DFT results

ordered Cd0.6Zn0.4S0.2Te0.8 in Cm, No. 8, at 1 gigapascals by HSE06 => maximum distance from Te to its first-shell neighbors 2.830 Å, relative volume change -2.078 %